| formula | symmetry | system | theory | remark | result |
|---|---|---|---|---|---|
| amorphous phosphosilicate with a 1:8 phosphorus-to-silicon atom ratio (represented by Si32P4O74) | - | one HCl molecule, at the TS, bottleneck of one cell, ring = 8 Si + 8 O, d(bottleneck center–nearest atom) = 2.17 Å in the unperturbed host, guest–host d_min = 2.29 Å for H···O | r2SCAN+rVV10 | the glass is a bond-switching model; for the intact gas, which may also react with the glass | highest harmonic frequency of the guest (host atoms fixed) 2750 cm-1; harmonic wavenumber ν̃ of the 2nd highest guest mode in a rigid glass matrix 440 cm-1; harmonic wavenumber ν̃ of the 3rd highest guest mode in a rigid glass matrix 350 cm-1; harmonic wavenumber ν̃ of the 4th highest guest mode in a rigid glass matrix 250 cm-1; harmonic wavenumber ν̃ of the 5th highest guest mode in a rigid glass matrix 180 cm-1 |
| cubic intermetallic NiAl | Pm-3m | free-standing (110) slab, 4.05 nm thick,, 20 monolayers, 300 K, transport along [001] | PBEsol on rescaled r2SCAN geometries | not checked against measurements | width-normalized ballistic conductance 48.6 G₀/nm; area-normalized ballistic conductance 0.930 ×10¹⁵ S/m²; Sharvin conductance per unit area relative to the bulk value 0.935; conductivity normalised by its bulk value at the same constant τ 0.822 |
| Cu(C2H4)(ads) on Al-terminated CuAl2(001), θ phase | - | - | RPBE//rev-vdW-DF2 | the same calculation in rev-vdW-DF2 missed its lab check; some starts fell apart, so it may be short-lived | E_f [reference phases: Cu(s), CH4(g), H2(g)] 2.09 eV |
| wurtzite GaN | P6_3mc | magnesium substituting for gallium, charge 0, spin 1/2, about C1 symmetry, nucleus: Mg with 4 N at 2.03 to 2.05 Å, part of the defect, 2.05 Å from the atom with the most spin | PBEsol on HSE06 geometries | may not be the lowest state of this charge; the cell is far too small for this state; not a gapped ground state in this method | ²⁵Mg nuclear quadrupole coupling constant -0.97 MHz; net unpaired spin inside the atomic Voronoi polyhedron 0.002 electrons |
| monoclinic Al7BN8 | Cm | vanadium substituting for aluminum, ordered-alloy cell, site 4b, N coordination number 4, mean interatomic distance to these N atoms 1.90 Å | r2SCAN with HSE06 band edges | this method missed its lab check | highest stable charge state 2 e |
| a-InZnO (In:Zn = 2:1) | - | In atom (bonded to 4 O; 2.74 Å from the defect) at interstitial H (charge -1; as H on metal; nearest metals In at 1.8 Å, In at 2.1 Å, In at 2.7 Å, Zn at 3.1 Å and Zn at 3.4 Å) | LAK on r2SCAN geometries | such values missed their lab check, which had only other elements; a learned potential made the glass; usually not the lowest form at this charge; the sign means little, as η is near 1 | ¹¹⁵In NMR quadrupolar coupling parameter C_Q -194 MHz |
| fluorinated monoclinic ZrO2(-111), with 18.0 F per nm² | - | etch step HBr(g) → Br (on 1 Zr) + H (on 1 O) (HBr splitting its H-Br bond, starting over Zr and O), 1.33 nm² supercell | r2SCAN+rVV10 | the surface is metastable, as it has a lower form | ΔE_ZPE, adsorbed reactant to TS 0.06 eV; ZPE correction to the transition-state energy relative to the separated reactants 0.10 eV; vibrational zero-point correction to ΔE_ads of the unreacted molecule 0.04 eV |
| a-Al2O3 with OH coverage of 7.2 nm⁻² | - | C atom (bonded to 3 H and C; one of 3 alike) of intact adsorbed tBuNH2, θ = 0.90 nm⁻² | r2SCAN+rVV10 | one small patch, and a learned potential made the glass; the surface is metastable, as it has a lower form | carbon–hydrogen bond length 1.09 Å; C–C bond length 1.52 Å; height h above the top non-H atom of the adsorbate-free slab 0.8 Å |
| YAG (Al5O12Y3) | - | copper interstitial, dopant-favourable growth limit, μ_Cu − μ_Cu(elemental) = 0 eV | r2SCAN with HSE06 band edges + a polaron self-interaction correction | a lower state may be missing; not checked against measurements | formation energy (charge 0, Fermi level at VBM) 6.38 eV |
| a 5-atom Al cluster on Al(111) | - | lowest form found, unreacted with the surface | DFT (PBEsol) | the same calculation in r2SCAN+rVV10 missed its lab check | E_b/n relative to isolated adatoms (positive = attractive) 0.46 eV; E_detach (one atom to an isolated adatom) 0.66 eV; E_f/atom, referenced to the bulk metal 0.37 eV; mean adsorption energy per atom relative to free atoms (positive = exothermic) 3.44 eV; fragmentation energy into adsorbed clusters of 3 and 2 atoms 0.88 eV |
| hydroxylated α-cristobalite SiO2(101) with 4.9 single silanols per nm² | - | etch step (*NH)2(*O)SiF + HF(g) → (*NH)(*O)SiF2···*NH2 (HF adding across the Si-N back bond; NH in place of two of the site's O neighbours), surface unit cell of 1.63 nm² | ωB97M-V//r2SCAN+rVV10 with a CCSD(T) cluster correction | r2SCAN+rVV10 missed its lab check on barriers; a lower path may exist | activation energy E_a, referenced to the adsorbed state 0.99 eV; ΔE_TS (relative to the separated reactants) 0.58 eV; activation energy of the reverse reaction 0.83 eV |
| transition state in the aqueous cleavage of the Si-O bond of SiH3-OSiH3 (a cluster model of hydrogen silsesquioxane) by H3PO4 | - | 3 further explicit waters, etchant at 1 mol/L, direct path with no adduct; at this point: Si-O forms, Si-O breaks and 3 H transfers | B3LYP-D4/C-PCM | - | r(Si–O_leaving) 1.797 Å; magnitude of the imaginary vibrational frequency 593 cm-1; forming Si–O bond distance 2.023 Å; angle between the forming bond and the leaving-group bond 175 degrees |